DFT results

SiGe in P3m1, #156 was studied in r2SCAN0, where its calculated lowest direct band-gap energy E_dir equals 2.567 eV.